Calculated properties

| compound | symmetry | system | method | result |
|---|---|---|---|---|
| Al4 O7 Sn1 | Pmn2_1 | interstitial H (H_i), at the allowed chemical potentials that minimize its formation energy | r2SCAN with HSE06 band edges | formation energy with Fermi level at valence band top (charge +1) -1.38 eV; formation energy with Fermi level at valence band top (charge -1) 5.16 eV |
| Au1 Ca2 Sb1 | Fm-3m | Se on the Sb site (SeSb), at the allowed chemical potentials that minimize its formation energy | r2SCAN+rVV10 with HSE06 band edges | formation energy with Fermi level at valence band top (charge +1) 1.19 eV; formation energy with Fermi level at valence band top (charge 0) 1.51 eV |
| zinc-blende AlP | F-43m | Be on Al's site, in the growth that favours it most | r2SCAN with HSE06 band edges | formation energy with Fermi level at valence band top (charge +1) 1.76 eV; formation energy with Fermi level at valence band top (charge 0) 1.54 eV; formation energy with Fermi level at valence band top (charge -1) 1.68 eV |
| Rb2Li2SiO4 | P-1 | interstitial O, in the growth that favours it most | r2SCAN with HSE06 band edges | formation energy with Fermi level at valence band top (charge +1) 1.29 eV; formation energy with Fermi level at valence band top (charge 0) 2.11 eV; formation energy with Fermi level at valence band top (charge -1) 5.47 eV; formation energy with Fermi level at valence band top (charge -2) 9.26 eV |